First-principles data

Crystal	System	Method	Remark	Quadrupole coupling C_Q of ¹⁷O [MHz]
InGaZnO₄ quenched into the amorphous state at 3 K ps⁻¹	O atom (bonded to 1 In and 3 Zn; 3.64 Å from the defect) at an O vacancy (charge +2; the missing O was bonded to 1 In, 1 Ga and 2 Zn; nearest metals Zn at 2.1 Å, In at 2.2 Å, Zn at 2.3 Å, Ga at 2.6 Å and Ga at 3.6 Å)	LAK on r²SCAN geometries	such values missed their lab check; a learned potential made the glass; includes a lasting rearrangement of the glass; the sign means little, as η is near 1	2.21